Calculated properties

An O atom (bonded to 1 In and 3 Zn; 2.73 Å from the defect) at an O vacancy holding two H (charge +2; as one H on metal and a hydroxyl; the missing O was bonded to 1 In and 3 Zn; nearest metals Zn at 1.7 Å, In at 1.9 Å, Zn at 2.2 Å, Zn at 2.7 Å and In at 3.3 Å) in amorphous In-Zn oxide (In:Zn = 1:2) was studied in DFT-r2SCAN (remark: not checked against measurements; a learned potential made the glass; without the cell's charged background, about 0.2 eV higher per unit of positive charge; with the core hole its sign may differ), where its initial-state O 1s binding-energy shift (relative to its element's mean in the defect-free film) equals 0.34 eV and its initial-state O 1s binding-energy shift (relative to the same atom without the defect) equals 0.39 eV.

Within DFT-r2SCAN, an O atom (bonded to 1 Ga and 2 Zn; 3.56 Å from the defect) at interstitial H (charge +1; as a hydroxyl; nearest metals Ga at 2.3 Å, Zn at 2.3 Å, Ga at 2.6 Å, Ga at 2.7 Å and Ga at 2.8 Å) in non-crystalline Ga-Zn oxide of metal composition Ga:Zn = 5:1 (remark: not checked against measurements; a learned potential made the glass; includes a lasting rearrangement of the glass; without the cell's charged background, about 0.2 eV higher per unit of positive charge; with the core hole its sign may differ) is found to have an initial-state O 1s binding-energy shift (relative to its element's mean in the defect-free film) of -0.48 eV and an initial-state O 1s binding-energy shift (relative to the same atom without the defect) of -0.09 eV.